DFT-HSE06 gives AgNiIrF$_{6}$ (P$\bar{3}$1c) an electronic dielectric constant of 2.57, an optical index n of 1.60, a birefringence δ of 0.079, a below-gap reflectance of 0.053 and an α$_{el}$ of 10.4 Å³ per formula unit.
r²SCAN and r²SCAN+rVV10 predicts that tetragonal GaScAg2Se4 (I-4) has an electronic dielectric constant of 6.95, an ε$_{ion}$ of 2.89, an optical index n of 2.64, a birefringence δ of 0.011, a below-gap reflectance of 0.202 and an α$_{el}$ of 32.8 Å³ per formula unit.
PBEsol+U predicts that Sr$_{4}$Hf$_{3}$IrO$_{12}$ (P$\bar{1}$) has an electronic dielectric constant of 5.83, an ε$_{ion}$ of 22.9, an optical index n of 2.42, a birefringence δ of 0.190, a below-gap reflectance of 0.172 and an α$_{el}$ of 38.7 Å³ per formula unit.
DFT-HSE06 gives Ta$_{2}$Ir$_{2}$GaSb (I$\bar{4}$2d) an electronic dielectric constant of 15.5, an optical index n of 3.94, a birefringence δ of 0.008, a below-gap reflectance of 0.354 and an α$_{el}$ of 22.4 Å³ per formula unit.